DFT results

Task: estimate the HSE06 hybrid DFT result for hafnium silicon telluride (HfSiTe) in P4/nmm, tetragonal (r2SCAN structure) (remark: without dispersion, so weakly bound layers or chains may lie too far apart).
Answer: a-axis ρ₀λ figure of merit in the constant-mean-free-path approximation 19.7 ×10⁻¹⁶ Ω m², ρ₀λ product along c (constant mean free path approximation) 280 ×10⁻¹⁶ Ω m² and ρλ product (constant mean free path, from the direction-averaged conductivity) 28.6 ×10⁻¹⁶ Ω m²

Task: estimate the r2SCAN + spin-orbit coupling result for NiAs-type nickel bismuthide (remark: not checked against measurements).
Answer: a-axis ρ₀λ figure of merit in the constant-mean-free-path approximation 9.41 ×10⁻¹⁶ Ω m², ρ₀λ product along c (constant mean free path approximation) 11.6 ×10⁻¹⁶ Ω m² and (ρ₀λ)_avg, average over transport directions, constant mean free path 10.1 ×10⁻¹⁶ Ω m²

Task: estimate the HSE06 hybrid DFT result for Hf6CoBi2 in P-62m, hexagonal (r2SCAN structure).
Answer: a-axis ρ₀λ figure of merit in the constant-mean-free-path approximation 76.6 ×10⁻¹⁶ Ω m², ρ₀λ product along c (constant mean free path approximation) 7.40 ×10⁻¹⁶ Ω m² and ρλ product (constant mean free path, from the direction-averaged conductivity) 18.6 ×10⁻¹⁶ Ω m²

Task: estimate the r2SCAN meta-GGA result for Rh2Ga9 in P21/c, monoclinic (r2SCAN structure, axes b < a < c).
Answer: ρλ product (constant mean free path, from the direction-averaged conductivity) 26.7 ×10⁻¹⁶ Ω m²

Q: What does DFT (PBEsol) give for ScCu2 in I4/mmm (r2SCAN structure)?
A: The a-axis ρ₀λ figure of merit in the constant-mean-free-path approximation is 12.7 ×10⁻¹⁶ Ω m², the ρ₀λ product along c (constant mean free path approximation) is 15.5 ×10⁻¹⁶ Ω m² and the ρλ product (constant mean free path, from the direction-averaged conductivity) is 13.5 ×10⁻¹⁶ Ω m².

Task: estimate the DFT (PBEsol) result for α-zirconium diantimonide (r2SCAN structure, axes c < a < b).
Answer: a-axis ρ₀λ figure of merit in the constant-mean-free-path approximation 127 ×10⁻¹⁶ Ω m², b-axis ρ₀λ figure of merit in the constant-mean-free-path approximation 50.7 ×10⁻¹⁶ Ω m², ρ₀λ product along c (constant mean free path approximation) 75.2 ×10⁻¹⁶ Ω m² and ρλ product (constant mean free path, from the direction-averaged conductivity) 73.4 ×10⁻¹⁶ Ω m²

Task: estimate the HSE06 hybrid DFT result for Nb5Cu4Si4 in I4/m (r2SCAN structure).
Answer: a-axis ρ₀λ figure of merit in the constant-mean-free-path approximation 32.6 ×10⁻¹⁶ Ω m², ρ₀λ product along c (constant mean free path approximation) 23.5 ×10⁻¹⁶ Ω m² and ρλ product (constant mean free path, from the direction-averaged conductivity) 28.8 ×10⁻¹⁶ Ω m²

Q: What does DFT (PBEsol) give for Ir3Ge7 in Im-3m, cubic (r2SCAN structure)?
A: The ρλ at constant λ is 86.9 ×10⁻¹⁶ Ω m².